crystal & space group & method & result & measured \\
\hline
CuMgTi$_2$O$_6$ & P-1 & r2SCAN+U & theoretical band gap 1.41 eV & - \\
half-Heusler LiZnN & - & r2SCAN+rVV10 & density 5.03 g/cm³; energy above competing phases -100 meV/atom; cohesive energy 3.12 eV/atom & density 4.61 g/cm³ (antifluorite type) \\
LaC$_9$(001) surface & R-3m & r2SCAN+D4 & work function 3.72 eV & - \\
Gd2Mo3O12 & P213 & DFT (r2SCAN) & bulk modulus 29 GPa & - \\